Simulation summary

1. TaCu5 (space group P4/mmm), (101) surface, 10.5 Å film: GGA-PBEsol calculated band gap 0.0 eV
2. intermetallic BaPtGa3 (space group #107), neutral gallium-site vacancy (V_Ga) (4-fold site), 25-atom cell, μi = μi(pure element): optB88-vdW (remark: doubtful: it includes the strain energy of another functional's geometry) defect formation energy 1.3 eV
3. sodium rhenium oxide (NaReO4) (space group #88): DFT-LDA calculated smallest direct gap 3.515 eV
4. InGaPSb (space group Cm), Pb substituting for In (next to 1 P and 3 Sb), 1 in 9: HSE (remark: doubtful: it includes the strain energy of another functional's geometry) substitution energy 1.5 eV
5. intermetallic Sr2PdAl (space group #160), (11-20)-oriented surface, thickness t = 13.1 Å: GGA-PBEsol density of states within about 0.2 eV of the Fermi level 0.896 states/eV per atom
6. scandium indium nitride (Sc2InN3) (space group #123), neutral indium-site vacancy (V_In), 48-atom simulation cell: GGA-PBEsol (remark: doubtful) net spin moment of the cell 0.094 μB, largest spin moment on one atom 0.025 μB
7. Ge7Si4C3 (space group #160), neutral germanium-site vacancy (V_Ge) (site 2 of 7), 42-atom simulation cell: r²SCAN mean outward shift of the defect site's first shell of neighbours -0.377 Å, largest shift of a host atom 0.441 Å
8. sodium scandium sulfide (NaScS2) (space group #166), (11-20)-oriented surface, thickness t = 3.7 Å: DFT-LDA ionization potential 6.1 eV
9. silver manganese fluoride (Ag3MnF7) (space group #8), (010)-oriented surface, thickness t = 7.1 Å: GGA-PBEsol surface energy 0.3 J/m²
10. Zr3Ni4Sb2As2 (space group #42), neutral arsenic on the antimony site (As_Sb), 33-atom cell, μi = μi(pure element): MACE-MPA-0 (machine-learned potential) defect formation energy -0.2 eV
11. TiPt5, (100) film, about 10 Å thick, with Co for the outermost Pt: r²SCAN (remark: doubtful) work function 4.0 eV
12. La2CoCuO6 (space group R-3): BEEF-vdW largest spin moment on one atom 0.792 μB
13. Nb5GaSn2 (space group C2/c), (010) surface, 10.6 Å film: rev-vdW-DF2 density of states within about 0.2 eV of the Fermi level 0.863 states/eV per atom
14. HgAlSCl (space group #156), (11-20)-oriented surface, thickness t = 5.4 Å: HSE calculated band gap 3.3 eV
15. Hf2ZrIrAu2Al3 (space group #38): TM density of states within about 0.2 eV of the Fermi level 0.540 states/eV per atom
16. potassium gold selenide (KAuSe) (space group #63), (100)-oriented surface, thickness t = 9.7 Å: TPSS electron affinity 2.4 eV
17. magnesium silver chloride (MgAgCl3) (space group #148): SOGGA (remark: doubtful: it includes the strain energy of another functional's geometry) energy of formation -1.3 eV per atom
18. intermetallic UNi4Sn (space group #216), zinc dopant on a tin site (Zn_Sn), 1 of 4 replaced: GGA-PBEsol lattice constant a 6.900 Å, mean distance from the doped site to its 16 nearest neighbours 2.851 Å, change in volume per atom -1.962 %
19. elpasolite-type Cs2NaAlF6, (110)-oriented surface, thickness t = 9.1 Å: HSE ionization potential 8.5 eV
20. NbSnS3Se (space group #156), lead dopant on a tin site (Pb_Sn) (next to 6 S), 1 of 6 replaced: r2SCAN+D3(BJ) substitution energy 1.5 eV
21. ScAuSnS2Se (space group #63), (010)-oriented surface, thickness t = 14.0 Å: r2SCAN+SOC ionization potential 5.1 eV
22. Sc2BiSbTe6 (space group #8): HSEsol calculated band gap 0.9 eV
23. strontium gold silicide (SrAu6Si) (space group #166), (11-20)-oriented surface, thickness t = 10.1 Å: vdW-DF density of states within about 0.2 eV of the Fermi level 0.290 states/eV per atom
24. BiF2Cl, slab model of the (001) surface, thickness ≈ 14 Å, indices referred to the ordered cell, H substituted for the outermost F: GGA-PBEsol height between the outermost atoms 12.92 Å, distance from a replaced site to the nearest atom of the rest of the film 2.213 Å